Simulation summary

VSnS4 (vanadium tin sulfide) (P2/m)
functional: LDA
magnetic moment per atom: 0.11 μB per atom

TiTa intermetallic (Pmm2)
functional: GGA-PBE
density of electronic states g(E) within roughly 0.2 eV on either side of the Fermi level: 1.274 states/eV per atom

Na5F3Cl2 (R-3m), at a pressure of 3 GPa
functional: r²SCAN
unit-cell edge length a: 3.474 Å
unit-cell parameter c: 42.12 Å
volumetric mass density: 2.749 g cm⁻³
mean nearest-neighbour (NN) spacing: 2.397 Å

RbAu4Cd6 intermetallic (P-6m2)
functional: r²SCAN
cell volume per atom: 22.9 Å³ per atom

Ba2FeNbO6 (P4/mmm), at 7.5 GPa
functional: GGA-PBEsol
remark: doubtful
cell volume per atom: 12.2 Å³ per atom

AgPd2Sn (R3m)
functional: SevenNet-l3i5 (machine-learned potential)
E_f: -0.35 eV/atom

K10N3I (P-6m2), +3.6% [0001] uniaxial strain, lateral dimensions fixed
functional: CHGNet 0.3.0+D3(BJ) (machine-learned potential)
strain energy per atom: 3.088 meV per atom
uniaxial stress (+ tensile, − compressive): 0.777 GPa

Y2InGaN4 (R3m)
functional: revTPSS
hole effective mass (harmonic mean over directions): 0.629 m₀